Calculated properties

PW6B95-D3(BJ)//ωB97X-D3(BJ) run on product complex of the gas-phase abstraction Ni(tmeda)Cl2 + NH2 → Ni(CH3N(CH2)CH2CH2N(CH3)CH3)Cl2 + NH3, doublet; tmeda: tetramethylethylenediamine (remark: not checked against measurements; spin-contaminated) finished: enthalpy at 298 K relative to the separated reactants = -158.7 kJ/mol
ωB97M-V//ωB97X-D3(BJ) run on product complex of the gas-phase ligand exchange Ti(N(CH3)2)2Cl2 + Al(CH3)3 → Ti(N(CH3)2)2(CH3)Cl + Al(CH3)2Cl, S = 0 (remark: not checked against measurements) finished: enthalpy at 298 K relative to the separated reactants = -102.5 kJ/mol
PW6B95-D3(BJ)//ωB97X-D3(BJ) run on reactant complex of the gas-phase oxidative addition TaHCp2 + SiH4 → TaH2(SiH3)Cp2, spin triplet (remark: not checked against measurements; strong spin-orbit coupling is left out) finished: enthalpy at 298 K relative to the separated reactants = -11.3 kJ/mol
ωB97M-V//ωB97X-D3(BJ) run on product-side complex along the gas-phase abstraction path from ReCl5 + CH3 to ReCl4 + CH3Cl, quartet state (remark: not checked against measurements; strong spin-orbit coupling is left out) finished: enthalpy at 298 K relative to the separated reactants = -166.4 kJ/mol
PBE0-D3(BJ)//ωB97X-D3(BJ) run on reactant complex of the gas-phase protolysis Sc(Me-amd)Cp2 + N2H4 → Sc(NH2NH)Cp2 + HMe-amd, singlet; HMe-amd: N,N'-dimethylacetamidine, Me-amd: N,N'-dimethylacetamidinate (remark: not checked against measurements) finished: enthalpy at 298 K relative to the separated reactants = -34.3 kJ/mol
ωB97M-V//ωB97X-D3(BJ) run on product adduct in the gas-phase ligand-exchange reaction of HfHI3 with SiH4 to give HfH2I2 and SiH3I, S = 0 (remark: not checked against measurements) finished: enthalpy at 298 K relative to the separated reactants = 82.4 kJ/mol
r2SCAN-D4//ωB97X-D3(BJ) run on reactant complex of the gas-phase oxidative addition Rh(EtCp) + SiHCl3 → RhH(SiCl3)(EtCp), spin triplet (remark: not checked against measurements) finished: enthalpy at 298 K relative to the separated reactants = -97.5 kJ/mol
r2SCAN-D4//ωB97X-D3(BJ) run on the reactant complex of the gas-phase abstraction RuH2(PF3)4 + Cl → RuH(PF3)4 + HCl, doublet (remark: not checked against measurements) finished: enthalpy at 298 K relative to the separated reactants = -68.9 kJ/mol